- hydroxylated α-cristobalite SiO₂(101) (single silanols, 4.9 OH/nm²), band of the bend of OH bonded to Hf (the higher in wavenumber of 2 such; one mode per cell) at the reacting site after the step O-Hf(NEtMe)(OH)2* + H2O → O-Hf(OH)3* + HNEtMe (earlier: Hf(NEtMe)4 binds at O-H and loses NEtMe as HNEtMe, then H2O replaces the grafted group's NEtMe with OH, releasing HNEtMe (twice)), 1.6 nm² supercell: PBEsol (remark: not checked against measurements; the product may have lower forms; less sure, as it couples to atoms that were held; rough, from few k-points) IIR per cell (in-plane, x + y) 140 km/mol